Relaxed structures from a DFT study of the reaction B-N + H2S → B-SH + H-N of one molecule with one B-N bond in amorphous sp²-bonded BN

They can include metastable forms, forms that only their symmetry keeps from distorting, and reference structures, such as a clean host or a free molecule. Many lattices were held, and may come from another functional. Learned potentials proposed many of the starting structures, and made any amorphous part.

A cell of the film after the reaction (66 B, 2 H, 66 N and 1 S atoms), relaxed in r2SCAN+rVV10:
135
Lattice="10.9552 0.1116 -0.0539 0.1115 10.958 -0.0725 -0.0525 -0.0723 10.4392" pbc="T T T"
B 2.172 10.036 -0.077
B 3.85 1.917 0.123
N 8.113 5.512 0.096
B 9.744 10.214 0.102
B 4.759 6.738 0.21
B 8.664 6.927 0.199
B 5.726 0.122 0.343
N 9.913 0.731 0.347
S 0.145 3.041 0.42
N 3.298 6.987 0.371
B 6.803 4.976 0.532
N 10.107 7.101 0.529
B 0.442 1.07 0.573
N 6.72 3.449 0.595
N 5.614 5.797 1.008
B 10.842 8.163 1.159
N 7.72 1.243 1.345
N 10.141 9.478 1.283
N 2.593 10.039 1.3
N 3.18 1.627 1.384
B 9.14 1.137 1.547
B 2.425 6.903 1.496
B 7.43 2.698 1.601
H 10.506 3.174 1.581
N 1.277 7.933 1.585
B 2.296 0.527 1.667
N 5.894 10.813 1.739
N 0.919 0.821 1.981
B 7.307 11.012 1.958
B 1.818 9.209 2.157
B 5.272 5.627 2.45
B 3.115 2.44 2.579
N 2.799 6.113 2.615
B 9.582 9.731 2.612
B 3.132 4.712 2.741
N 8.126 10.055 2.683
N 2.232 3.598 2.817
N 9.649 1.274 2.855
N 8.025 3.129 2.875
N 4.544 4.446 2.899
B 5.279 10.161 2.867
B 0.148 1.297 3.015
B 7.391 8.962 3.27
N 5.81 6.601 3.408
N 5.981 9.035 3.405
B 8.623 2.026 3.646
B 5.167 7.883 3.627
N 1.751 9.522 3.598
N 4.085 10.614 3.629
N 4.055 2.205 3.672
B 4.932 3.357 3.747
B 7.231 6.571 3.723
N 8.073 7.773 3.718
B 1.167 3.462 3.768
B 7.359 4.017 3.83
B 2.803 6.966 3.803
N 10.236 9.085 3.78
N 3.752 8.097 3.896
B 3.217 9.47 3.879
B 9.514 7.858 4.009
N 0.611 2.135 4.085
N 7.864 5.334 4.118
B 4.43 0.961 4.219
N 6.207 3.299 4.413
N 10.142 6.614 4.425
B 0.646 9.133 4.416
N 0.615 4.548 4.549
B 0.539 6.002 4.45
N 1.759 6.789 4.7
B 6.595 2.003 4.92
N 8.058 1.709 4.98
B 8.955 5.844 4.957
N 5.559 0.999 5.203
B -0.001 1.902 5.329
N 10.236 0.824 5.735
N 0.924 8.782 5.85
B 0.309 4.229 5.906
B 1.731 7.572 5.931
B 8.819 0.97 6.012
N 0.155 2.893 6.317
N 8.814 6.075 6.342
B 5.214 1.07 6.604
B 10.162 6.442 6.845
B 10.882 0.38 6.941
B 10.911 8.927 6.913
N 0.088 5.171 6.972
N 4.386 2.133 7.194
N 2.184 6.927 7.177
N 8.327 0.564 7.386
B 4.53 3.6 7.403
B 3.278 5.888 7.383
N 4.584 6.493 7.361
N 5.84 4.253 7.484
B 8.039 5.678 7.481
N 10.652 7.604 7.465
N 10.448 10.13 7.47
N 5.883 0.226 7.609
B 0.661 2.49 7.575
B 5.769 5.709 7.565
N 0.827 1.091 7.739
N 3.305 4.411 7.725
N 4.628 9.105 7.901
B 7.05 1.038 7.978
N 6.961 6.486 8
B 1.034 7.021 8.039
B 7.047 3.618 8.097
B 9.176 10.503 8.073
N 8.229 4.387 8.209
B 4.754 7.705 8.221
N 3.054 0.172 8.341
B 3.666 1.516 8.287
B 0.163 4.635 8.27
B 5.678 10.08 8.334
B 3.417 9.71 8.431
N 1.046 3.518 8.521
B 2.481 3.552 8.626
N 6.918 2.286 8.713
B 1.675 0.524 8.754
N 10.244 5.322 9.246
N 3.177 2.447 9.344
B 6.682 7.131 9.264
N 2.515 8.978 9.346
B 8.898 4.857 9.447
N 1.169 6.778 9.449
N 8.863 9.882 9.392
N 5.281 7.321 9.533
N 6.343 10.045 9.713
B 7.596 9.235 9.811
B 2.348 7.59 9.858
H 9.441 1.185 10.012
B 6.219 2.342 9.988
B 10.868 6.374 9.976
N 1.258 0.184 10.051
N 7.673 7.812 10.131
N 5.165 1.362 10.315

A cell of the film with the gas or its products, at a minimum along the reaction's path (66 B, 2 H, 66 N and 1 S atoms), relaxed in r2SCAN+rVV10:
135
Lattice="10.9926 0.2315 -0.1493 0.2331 10.9581 -0.2662 -0.1488 -0.2657 10.8609" pbc="T T T"
N 10.673 7.395 -0.091
B 9.32 7.859 -0.04
B 8.063 1.823 0.117
N 8.072 7.1 0.107
B 11.099 5.988 0.233
B 8.873 10.464 0.272
B 5.178 8.546 0.625
N 3.758 8.76 0.61
B 3.041 0.791 0.736
B 3.001 3.222 0.669
N 7.751 4.587 0.716
N 3.865 2.033 0.772
B 7.97 6 1.048
H 0.665 1.522 1.213
N 7.827 2.151 1.477
N 3.243 4.337 1.537
N 0.834 5.534 1.636
B 6.701 10.455 1.577
N 8.153 10.673 1.556
B 4.999 1.984 1.691
N 6.081 9.088 1.682
B 3.107 9.534 1.652
N 3.368 10.943 1.661
B 7.851 3.542 1.776
B 2.304 5.425 1.791
N 5.548 0.615 1.91
B 8.074 1.081 2.429
S 0.431 2.119 2.393
B 4.433 4.26 2.412
N 8.317 6.251 2.441
N 2.842 6.61 2.389
N 2.241 9.005 2.635
B 4.287 0.432 2.684
N 5.094 2.991 2.748
B 4.192 6.679 2.846
B 1.902 7.639 2.767
H 0.28 0.93 3.007
B 9.036 5.086 2.969
N 4.933 5.463 2.97
B 0.271 6.017 2.98
B 6.073 8.474 2.981
N 8.381 3.831 3.07
N 10.361 5.284 3.425
N 4.784 7.876 3.413
B 7.564 6.819 3.52
N 0.758 7.238 3.577
N 8.465 1.399 3.795
N 7.275 8.268 3.818
B 8.935 2.795 3.896
B 2.226 9.663 3.919
N 4.402 1.044 4.005
B 5.051 2.354 4.116
B 5.506 5.511 4.323
N 6.835 5.884 4.527
B 4.143 8.501 4.546
N 3.584 9.904 4.453
B 4.587 10.909 4.637
B 10.373 4.653 4.728
B 0.502 8.168 4.713
N 0.981 9.537 4.666
N 9.953 3.23 4.848
B 8.867 0.663 5.02
B 7.654 8.176 5.222
N 5.362 2.93 5.446
N 4.543 5.303 5.449
N 10.289 0.841 5.46
N 8.604 7.064 5.481
B 10.652 2.248 5.642
B 7.728 5.883 5.628
B 0.622 10.633 5.592
B 9.975 6.896 5.75
N 5.64 10.806 5.654
N 8.249 10.948 5.728
N 4.033 7.808 5.78
N 10.933 7.987 5.846
B 6.936 10.243 5.829
N 10.425 5.498 5.875
B 4.504 3.991 6.009
B 3.857 6.374 6.108
N 7.035 8.86 6.326
B 5.799 2.307 6.732
N 0.738 2.409 6.698
N 8.07 4.982 6.678
B 9.501 4.819 6.786
N 1.347 -0.028 6.89
B 4.384 8.631 6.917
B 4.561 0.118 7.13
B 2.451 9.852 7.134
B 8.781 10.899 7.116
N 3.656 3.699 7.181
N 2.936 6.105 7.221
N 3.901 9.995 7.24
B 1.499 1.332 7.307
B 0.553 8.04 7.262
N 1.935 8.52 7.374
N 4.753 1.503 7.497
N 6.937 2.803 7.526
B 0.524 3.574 7.585
B 6.63 8.207 7.607
B 7.601 4.1 7.723
B 2.73 4.71 7.652
B 3.612 2.343 7.758
N 10.124 4.029 7.786
N 9.074 9.67 7.843
N 5.252 7.94 7.87
B 2.645 7.361 7.958
N 8.726 1.084 8.264
N 2.451 1.677 8.355
N 1.505 4.308 8.37
N 10.864 8.135 8.435
B 10.402 9.57 8.413
B 7.678 2.034 8.557
N 7.476 7.924 8.736
B 8.51 8.867 8.925
N 10.993 10.722 9.013
N 8.177 4.515 9.065
B 9.673 4.521 9.06
B 4.716 7.608 9.166
N 3.266 7.512 9.261
B 9.47 0.495 9.425
B 2.077 1.639 9.723
B 1.101 3.943 9.739
N 7.448 2.408 9.94
B 6.975 7.39 10.035
B 0.295 7.856 9.998
B 1.202 10.231 9.982
N 10.749 4.689 10.067
B 7.647 3.811 10.222
N 5.57 7.572 10.333
B 2.735 8.248 10.382
N 1.365 8.821 10.402
N 8.985 8.988 10.354
N 1.912 0.375 10.528
N 1.899 2.936 10.456
N 8.796 0.462 10.68

A cell of the film with the gas or its products, at a minimum along the reaction's path (66 B, 2 H, 66 N and 1 S atoms), relaxed in r2SCAN+rVV10:
135
Lattice="10.9926 0.2315 -0.1493 0.2331 10.9581 -0.2662 -0.1488 -0.2657 10.8609" pbc="T T T"
N 10.679 7.382 -0.081
B 9.324 7.846 -0.029
B 8.067 1.807 0.124
N 8.076 7.086 0.118
B 11.1 5.976 0.238
B 8.878 10.449 0.279
B 5.179 8.53 0.628
N 3.759 8.74 0.613
B 3.046 0.773 0.736
B 3.001 3.204 0.675
N 7.755 4.572 0.725
N 3.866 2.017 0.777
B 7.976 5.985 1.059
H 0.74 1.52 1.277
N 7.836 2.135 1.484
N 3.24 4.319 1.545
N 0.828 5.501 1.648
B 6.704 10.441 1.581
N 8.156 10.657 1.562
B 5.002 1.969 1.696
N 6.081 9.074 1.685
B 3.107 9.516 1.653
N 3.373 10.924 1.659
B 7.856 3.525 1.782
B 2.305 5.409 1.794
N 5.552 0.602 1.913
H 0.338 3.24 2.095
B 8.081 1.063 2.438
B 4.432 4.245 2.417
N 2.837 6.598 2.384
S 0.522 1.972 2.522
N 8.329 6.234 2.451
N 2.234 8.992 2.634
B 4.29 0.416 2.685
N 5.095 2.977 2.753
B 4.187 6.667 2.846
B 1.896 7.627 2.766
B 9.042 5.069 2.98
N 4.928 5.451 2.972
B 0.272 6 2.994
B 6.07 8.459 2.984
N 8.395 3.811 3.072
N 10.37 5.258 3.44
N 4.779 7.863 3.415
B 7.57 6.802 3.529
N 0.755 7.223 3.58
N 8.458 1.384 3.807
N 7.271 8.251 3.821
B 8.936 2.773 3.908
B 2.213 9.654 3.916
N 4.404 1.026 4.006
B 5.052 2.336 4.12
B 5.501 5.496 4.325
N 6.833 5.863 4.529
B 4.135 8.489 4.549
N 3.572 9.889 4.454
B 4.58 10.889 4.638
B 10.369 4.632 4.747
B 0.496 8.157 4.716
N 0.971 9.523 4.667
N 9.941 3.215 4.87
B 8.861 0.647 5.029
B 7.652 8.159 5.223
N 5.364 2.914 5.449
N 10.277 0.824 5.479
N 4.539 5.287 5.45
N 8.602 7.043 5.473
B 7.724 5.864 5.632
B 0.615 10.62 5.593
B 10.644 2.228 5.656
N 5.632 10.774 5.654
N 8.24 10.934 5.737
B 9.972 6.88 5.753
N 4.03 7.793 5.783
N 10.927 7.972 5.849
B 6.933 10.224 5.833
N 10.421 5.485 5.888
B 4.504 3.975 6.011
B 3.853 6.358 6.11
N 7.041 8.84 6.331
B 5.8 2.293 6.737
N 0.733 2.391 6.708
N 8.065 4.973 6.69
B 9.496 4.807 6.798
N 1.347 -0.044 6.887
B 4.385 8.615 6.92
B 4.558 0.097 7.13
B 2.448 9.835 7.134
B 8.777 10.885 7.122
N 3.656 3.682 7.184
N 2.934 6.088 7.224
N 3.897 9.977 7.245
B 1.499 1.314 7.309
B 0.55 8.024 7.264
N 1.931 8.503 7.375
N 4.755 1.484 7.495
N 6.934 2.791 7.536
B 0.52 3.556 7.593
B 6.635 8.188 7.612
B 7.598 4.088 7.733
B 2.729 4.693 7.655
B 3.613 2.325 7.759
N 10.121 4.014 7.795
N 5.256 7.924 7.872
N 9.073 9.656 7.851
B 2.644 7.346 7.959
N 8.723 1.069 8.271
N 2.454 1.66 8.356
N 1.503 4.292 8.374
N 10.862 8.12 8.439
B 10.402 9.556 8.417
B 7.676 2.019 8.565
N 7.48 7.905 8.742
B 8.513 8.851 8.932
N 10.995 10.708 9.014
N 8.175 4.503 9.075
B 9.672 4.507 9.068
B 4.72 7.593 9.168
N 3.269 7.498 9.261
B 9.47 0.48 9.429
B 2.08 1.624 9.724
B 1.103 3.927 9.742
N 7.449 2.394 9.948
B 6.979 7.373 10.042
B 0.298 7.843 10.001
B 1.203 10.218 9.983
N 10.75 4.673 10.075
B 7.648 3.796 10.231
N 5.573 7.555 10.336
B 2.737 8.233 10.383
N 1.368 8.808 10.402
N 8.989 8.973 10.361
N 1.914 0.362 10.53
N 1.905 2.922 10.456
N 8.8 0.447 10.686

A cell of the film after the reaction (66 B, 2 H, 66 N and 1 S atoms), relaxed in r2SCAN+rVV10:
135
Lattice="10.9926 0.2315 -0.1493 0.2331 10.9581 -0.2662 -0.1488 -0.2657 10.8609" pbc="T T T"
N 10.786 7.355 -0.175
B 9.415 7.775 -0.19
N 8.875 0.845 -0.007
N 8.137 7.085 -0.004
B 7.894 1.877 0.214
B 0.181 5.736 0.368
B 5.245 8.622 0.605
N 3.827 8.878 0.588
B 3.042 3.278 0.665
N 7.729 4.651 0.715
B 3.006 0.861 0.766
N 3.867 2.078 0.805
B 7.999 6.055 1.006
B 9.237 11.004 0.958
N 3.295 4.394 1.527
N 7.637 2.266 1.58
N 0.899 5.562 1.636
B 3.148 9.608 1.649
B 6.674 10.55 1.642
S 10.895 10.896 1.641
N 6.162 9.139 1.659
B 4.975 2.028 1.751
B 7.796 3.656 1.814
B 2.365 5.48 1.776
N 8.072 10.851 1.808
N 3.054 0.075 1.972
N 5.466 0.654 2.025
B 4.467 4.321 2.421
N 8.358 6.345 2.398
N 2.914 6.667 2.357
B 7.887 1.278 2.629
N 2.337 9.039 2.655
H 10.608 10.073 2.661
B 4.192 0.516 2.763
N 5.081 3.052 2.789
B 4.262 6.736 2.824
B 1.985 7.685 2.759
B 9.092 5.195 2.942
N 4.989 5.518 2.971
B 0.337 6.081 2.961
B 6.145 8.53 2.958
N 8.433 3.949 3.058
N 10.406 5.389 3.424
N 4.859 7.93 3.388
B 7.605 6.878 3.499
N 0.832 7.299 3.552
N 7.336 8.321 3.816
N 8.378 1.602 3.945
B 8.948 2.941 3.944
B 2.3 9.715 3.928
N 4.282 1.178 4.074
B 5.012 2.441 4.159
B 5.562 5.563 4.327
N 3.668 9.955 4.439
N 6.897 5.936 4.524
B 4.218 8.549 4.52
B 10.435 4.746 4.724
B 0.572 8.219 4.692
N 1.046 9.598 4.665
N 10.037 3.323 4.821
B 4.37 0.054 4.931
B 8.86 0.789 5.093
B 7.68 8.241 5.228
N 10.31 0.915 5.456
N 5.396 2.998 5.475
N 4.593 5.361 5.454
N 8.628 7.138 5.546
B 10.713 2.321 5.609
B 0.645 10.693 5.589
B 7.769 5.938 5.651
N 4.07 7.861 5.749
B 10.008 6.966 5.767
N 10.997 8.035 5.81
B 6.953 10.335 5.836
N 5.459 0.012 5.914
N 10.45 5.565 5.888
N 8.039 0.067 6.045
B 4.549 4.057 6.037
B 3.893 6.432 6.095
N 7.004 8.938 6.295
B 5.823 2.334 6.738
N 0.799 2.472 6.672
N 8.101 5.003 6.687
B 9.535 4.86 6.792
N 1.356 0.022 6.906
B 4.398 8.689 6.891
B 4.594 0.203 7.136
B 2.496 9.916 7.125
N 3.69 3.767 7.204
N 2.968 6.164 7.21
B 0.641 8.079 7.213
N 3.945 10.067 7.209
B 8.799 10.904 7.163
B 1.527 1.389 7.307
N 2.018 8.572 7.344
N 4.767 1.575 7.531
N 6.976 2.798 7.532
B 0.568 3.626 7.574
B 6.616 8.267 7.573
B 7.649 4.083 7.718
B 2.762 4.775 7.658
N 9.166 9.626 7.736
B 3.629 2.413 7.782
N 10.165 4.053 7.775
N 5.246 7.993 7.855
B 2.698 7.411 7.956
N 8.637 1.023 8.412
N 2.466 1.73 8.363
N 1.533 4.369 8.372
N 10.975 8.165 8.376
B 10.459 9.592 8.364
B 7.609 2.02 8.63
N 7.479 7.944 8.663
B 8.574 8.825 8.809
N 8.222 4.457 9.075
B 9.709 4.487 9.071
N 10.92 10.727 9.128
B 4.748 7.652 9.16
N 3.304 7.535 9.272
B 9.407 0.531 9.599
B 2.089 1.675 9.733
B 1.138 3.964 9.734
B 0.413 7.827 9.927
N 7.303 2.429 9.994
B 7.014 7.416 9.976
B 1.193 10.266 10.034
N 10.777 4.644 10.085
B 7.611 3.827 10.234
N 9.087 8.859 10.175
N 5.619 7.622 10.316
B 2.798 8.31 10.374
N 1.424 8.839 10.367
H 9.892 9.439 10.373
N 1.901 0.425 10.542
N 1.951 2.983 10.453

A cell of the film with the gas or its products, at a minimum along the reaction's path (66 B, 2 H, 66 N and 1 S atoms), relaxed in r2SCAN+rVV10:
135
Lattice="10.9552 0.1116 -0.0539 0.1115 10.958 -0.0725 -0.0525 -0.0723 10.4392" pbc="T T T"
B 2.287 9.914 -0.018
B 9.739 10.37 0.048
N 8.102 5.543 0.138
B 3.899 1.928 0.173
B 4.766 6.713 0.23
B 8.679 6.958 0.222
N 10.011 0.851 0.301
B 5.758 0.148 0.397
N 3.3 6.912 0.383
N 10.127 7.129 0.541
B 0.445 0.643 0.627
N 6.712 3.47 0.581
B 6.793 4.989 0.551
N 5.61 5.788 1.033
B 10.879 8.223 1.116
N 10.192 9.545 1.209
N 7.768 1.282 1.297
B 9.219 1.257 1.414
N 2.687 10.04 1.361
N 3.273 1.639 1.461
B 2.443 6.908 1.521
B 7.428 2.714 1.577
N 1.311 7.963 1.59
B 2.389 0.546 1.696
N 5.941 10.929 1.804
N 0.987 0.908 1.918
B 7.263 0.124 2.019
B 1.879 9.214 2.205
B 5.28 5.622 2.474
B 9.637 9.734 2.537
B 3.144 2.474 2.638
N 2.842 6.142 2.649
N 8.189 10.083 2.623
N 9.708 1.454 2.757
N 7.985 3.17 2.845
N 2.233 3.634 2.807
B 3.152 4.737 2.762
N 4.554 4.446 2.939
B 5.338 10.195 2.883
B 0.177 1.418 2.952
B 7.447 8.951 3.127
N 6.027 9.013 3.284
N 5.845 6.592 3.411
N 8.14 7.739 3.521
B 8.662 2.099 3.595
B 7.285 6.562 3.638
B 5.216 7.884 3.604
N 1.797 9.538 3.641
N 10.288 9.054 3.704
N 4.16 10.623 3.693
N 4.039 2.231 3.771
B 4.937 3.373 3.814
B 1.212 3.494 3.82
B 7.354 4.034 3.831
B 2.849 6.989 3.841
B 9.563 7.829 3.909
N 3.809 8.111 3.93
B 3.277 9.484 3.924
N 0.679 2.156 4.085
N 7.897 5.34 4.106
B 4.469 0.984 4.284
N 10.166 6.597 4.423
B 0.661 9.12 4.421
N 6.225 3.321 4.455
B 0.571 6.003 4.498
N 0.689 4.556 4.662
N 1.787 6.812 4.714
N 8.121 1.75 4.941
B 6.648 2.026 4.94
B 8.985 5.82 4.952
N 5.613 1.029 5.26
B 0.117 1.881 5.349
N 10.299 0.829 5.733
N 0.878 8.748 5.869
B 8.874 1.019 5.988
B 0.403 4.194 6.018
B 1.717 7.562 5.962
H 7.952 7.762 6.011
S 7.373 8.973 6.065
N 0.358 2.834 6.372
N 8.828 6.004 6.352
B 5.249 1.076 6.661
B 10.159 6.354 6.923
B 10.849 8.891 6.926
B 10.89 0.34 6.954
N 0.07 5.075 7.123
N 2.15 6.889 7.199
N 4.377 2.105 7.25
N 8.371 0.673 7.371
B 3.253 5.863 7.432
N 4.557 6.478 7.419
H 7.57 8.97 7.387
B 4.507 3.578 7.459
N 5.819 4.247 7.525
B 8.031 5.648 7.504
N 10.626 7.546 7.493
N 10.403 10.107 7.467
B 5.748 5.699 7.608
N 5.926 0.238 7.674
B 0.728 2.403 7.667
N 0.838 0.998 7.804
N 3.27 4.381 7.786
N 4.671 9.103 7.926
B 7.092 1.083 7.988
N 6.955 6.46 8.029
B 7.041 3.632 8.133
B 1.006 6.96 8.069
B 9.163 10.584 8.075
N 8.237 4.391 8.264
B 4.77 7.703 8.257
N 3.073 0.134 8.434
B 3.685 1.489 8.364
B 0.155 4.509 8.42
B 5.691 10.098 8.4
B 3.463 9.67 8.477
N 6.915 2.309 8.725
N 1.026 3.397 8.704
B 2.47 3.51 8.718
B 1.665 0.391 8.8
B 6.7 7.127 9.292
N 3.212 2.436 9.416
N 10.278 5.162 9.441
N 2.6 8.879 9.384
N 8.814 9.977 9.395
B 8.88 4.849 9.523
N 1.169 6.707 9.475
N 5.297 7.317 9.569
B 7.598 9.271 9.843
N 6.317 10.032 9.789
B 2.369 7.5 9.86
B 6.226 2.351 9.994
N 1.262 -0.042 10.075
B 10.883 6.308 10.057
N 7.701 7.837 10.126
N 5.186 1.361 10.322

A cell of the film with the gas or its products, at a minimum along the reaction's path (66 B, 2 H, 66 N and 1 S atoms), relaxed in r2SCAN+rVV10:
135
Lattice="10.9552 0.1116 -0.0539 0.1115 10.958 -0.0725 -0.0525 -0.0723 10.4392" pbc="T T T"
B 2.303 9.906 -0.009
N 8.115 5.531 0.148
B 9.748 10.366 0.065
B 3.92 1.912 0.182
B 4.777 6.704 0.235
B 8.689 6.948 0.225
N 10.023 0.846 0.32
B 5.777 0.119 0.382
N 3.313 6.908 0.395
N 10.136 7.126 0.547
B 0.458 0.636 0.642
N 6.723 3.457 0.586
B 6.806 4.977 0.556
N 5.621 5.778 1.039
B 10.886 8.217 1.128
N 10.2 9.539 1.229
N 7.777 1.268 1.318
B 9.231 1.253 1.432
N 2.7 10.031 1.372
N 3.289 1.628 1.469
B 2.452 6.9 1.53
B 7.434 2.703 1.588
N 1.32 7.955 1.599
B 2.403 0.537 1.709
N 5.962 10.87 1.789
N 1.002 0.902 1.933
B 7.278 0.101 2.03
B 1.888 9.206 2.213
B 5.297 5.62 2.481
B 3.162 2.464 2.645
B 9.653 9.726 2.559
N 2.849 6.133 2.657
N 8.209 10.082 2.663
N 9.723 1.462 2.771
N 2.252 3.624 2.819
B 3.168 4.73 2.774
N 7.989 3.169 2.854
B 5.36 10.18 2.896
B 0.193 1.417 2.966
N 4.572 4.447 2.957
B 7.476 8.947 3.174
N 5.867 6.599 3.407
N 6.061 9.025 3.366
N 8.167 7.727 3.522
B 8.674 2.102 3.605
B 7.311 6.558 3.639
B 5.236 7.885 3.617
N 1.81 9.532 3.65
N 10.304 9.048 3.727
N 4.171 10.618 3.69
N 4.062 2.224 3.776
B 4.954 3.37 3.827
B 1.233 3.487 3.835
B 7.367 4.033 3.848
B 2.862 6.983 3.847
B 9.581 7.822 3.933
N 3.825 8.106 3.93
B 3.288 9.48 3.924
N 0.698 2.15 4.102
N 7.907 5.338 4.127
B 4.485 0.973 4.285
N 10.184 6.59 4.445
B 0.679 9.114 4.436
N 6.238 3.317 4.476
B 0.588 5.997 4.514
N 0.714 4.55 4.678
N 1.806 6.808 4.727
N 8.132 1.748 4.95
B 6.661 2.022 4.953
B 8.992 5.83 4.979
N 5.631 1.011 5.268
B 0.133 1.879 5.365
N 10.306 0.833 5.752
H 6.924 9.895 5.78
N 0.903 8.746 5.883
B 8.882 1.015 5.997
B 0.426 4.19 6.034
B 1.738 7.559 5.974
H 6.642 7.98 6.016
N 0.381 2.829 6.389
N 8.843 6.004 6.374
S 7.583 8.873 6.359
B 5.235 1.088 6.668
B 10.173 6.351 6.936
B 10.87 8.881 6.936
B 10.892 0.335 6.97
N 0.091 5.071 7.137
N 4.358 2.114 7.237
N 2.17 6.885 7.212
N 8.351 0.625 7.357
B 3.266 5.858 7.441
N 4.575 6.467 7.411
B 4.51 3.576 7.468
N 5.828 4.231 7.535
B 8.046 5.638 7.514
N 10.647 7.541 7.504
N 10.407 10.094 7.468
B 5.758 5.679 7.618
N 5.89 0.26 7.689
B 0.74 2.397 7.685
N 0.838 0.99 7.825
N 3.279 4.384 7.807
N 4.679 9.088 7.909
B 7.081 1.065 7.989
N 6.96 6.438 8.036
B 7.054 3.618 8.142
B 1.022 6.952 8.079
B 9.158 10.545 8.079
N 8.249 4.378 8.275
B 4.777 7.69 8.257
N 3.08 0.126 8.435
B 3.687 1.485 8.363
B 0.171 4.504 8.433
B 5.718 10.072 8.371
B 3.477 9.663 8.476
N 6.934 2.293 8.73
N 1.041 3.39 8.723
B 2.484 3.505 8.737
B 1.672 0.379 8.811
B 6.707 7.118 9.288
N 3.233 2.427 9.426
N 2.622 8.874 9.393
N 8.836 9.965 9.411
B 8.894 4.838 9.532
N 10.29 5.157 9.451
N 1.184 6.702 9.486
N 5.303 7.308 9.57
B 7.618 9.25 9.82
N 6.34 10.017 9.763
B 2.383 7.494 9.87
B 6.242 2.335 10
N 1.274 -0.052 10.088
B 10.894 6.305 10.065
N 7.713 7.82 10.117
N 5.207 1.344 10.336

A cell of the film with the gas or its products, at a minimum along the reaction's path (66 B, 2 H, 66 N and 1 S atoms), relaxed in r2SCAN+rVV10:
135
Lattice="10.9552 0.1116 -0.0539 0.1115 10.958 -0.0725 -0.0525 -0.0723 10.4392" pbc="T T T"
B 2.239 9.928 -0.041
B 9.709 10.408 0.013
B 3.86 1.924 0.171
B 4.667 6.703 0.221
N 9.953 0.892 0.296
N 8.104 5.56 0.317
N 3.203 6.87 0.345
B 8.651 6.976 0.332
B 5.727 0.143 0.384
B 6.742 4.995 0.545
B 0.394 0.67 0.602
N 6.674 3.493 0.564
N 10.109 7.155 0.567
N 5.494 5.721 0.946
B 10.871 8.26 1.097
N 10.204 9.589 1.16
N 7.746 1.419 1.343
N 2.654 10.075 1.334
B 9.194 1.384 1.403
N 3.257 1.654 1.475
B 2.385 6.898 1.505
B 7.385 2.841 1.626
N 1.293 7.984 1.589
B 2.347 0.578 1.68
N 5.84 0.047 1.864
N 0.948 0.944 1.887
B 7.269 0.23 2.009
B 1.885 9.229 2.188
B 5.256 5.622 2.405
B 9.665 9.814 2.482
N 2.821 6.147 2.629
N 8.222 10.176 2.558
N 9.704 1.671 2.719
B 3.175 2.488 2.655
N 2.259 3.642 2.828
B 3.159 4.755 2.781
B 0.171 1.505 2.922
N 7.927 3.382 2.888
B 7.508 8.982 2.936
B 5.387 10.238 2.861
N 4.565 4.496 3
N 5.895 6.671 3.172
N 8.239 7.724 3.169
N 6.1 9.053 3.189
B 7.328 6.63 3.418
B 5.267 7.929 3.45
B 8.653 2.283 3.59
N 1.834 9.544 3.632
N 10.291 9.131 3.656
N 4.21 10.642 3.685
N 4.094 2.258 3.769
B 1.239 3.5 3.838
B 2.92 7.006 3.813
B 9.606 7.852 3.754
N 3.871 8.137 3.828
B 4.96 3.425 3.876
B 3.33 9.502 3.884
B 7.32 4.199 3.974
N 0.725 2.152 4.088
B 4.52 1.005 4.277
N 7.729 5.547 4.334
B 0.686 9.168 4.396
B 0.687 6.006 4.499
N 10.373 6.838 4.524
N 6.224 3.399 4.575
N 0.685 4.567 4.651
N 1.947 6.774 4.767
N 8.137 1.827 4.918
B 6.666 2.087 4.973
H 10.748 7.586 5.134
N 5.658 1.05 5.254
B 0.112 1.874 5.325
B 7.966 6.364 5.523
N 10.291 0.81 5.682
S 7.424 8.153 5.788
N 0.896 8.717 5.844
B 8.867 1.019 5.928
B 0.336 4.2 6.01
B 1.796 7.55 5.984
N 0.293 2.834 6.353
B 5.254 1.044 6.646
N 8.671 5.847 6.646
B 10.868 0.315 6.907
B 10.037 6.273 6.931
B 10.833 8.85 6.903
N 10.969 5.157 7.098
H 7.641 8.079 7.107
N 2.126 6.859 7.224
N 8.335 0.602 7.284
N 4.377 2.055 7.261
N 10.562 7.506 7.427
N 10.382 10.072 7.412
B 4.491 3.525 7.507
B 3.215 5.819 7.484
N 5.916 0.167 7.63
B 0.673 2.39 7.643
N 4.514 6.425 7.576
N 5.794 4.183 7.673
N 0.807 0.98 7.761
N 3.227 4.325 7.784
B 5.685 5.628 7.823
B 7.979 5.566 7.836
N 4.64 9.078 7.909
B 7.081 1.006 7.966
B 0.929 6.914 8.035
B 9.132 10.536 8.015
B 7.027 3.543 8.275
N 6.861 6.35 8.317
B 4.721 7.704 8.33
N 3.034 0.109 8.422
B 3.668 1.448 8.367
B 5.67 10.066 8.387
N 8.188 4.295 8.548
B 0.093 4.477 8.454
B 3.43 9.651 8.465
N 0.97 3.359 8.703
B 2.418 3.465 8.712
B 1.622 0.379 8.773
N 6.94 2.185 8.772
N 3.162 2.396 9.41
N 2.559 8.878 9.374
N 8.793 9.968 9.358
N 10.262 5.142 9.518
N 1.088 6.738 9.452
B 6.617 7.173 9.464
B 8.879 4.807 9.73
N 5.217 7.439 9.672
B 2.296 7.499 9.832
N 6.297 10.037 9.785
B 7.58 9.278 9.863
N 1.196 -0.041 10.048
B 6.222 2.296 10.025
B 10.844 6.325 10.072
N 7.657 7.865 10.249
N 5.139 1.346 10.303
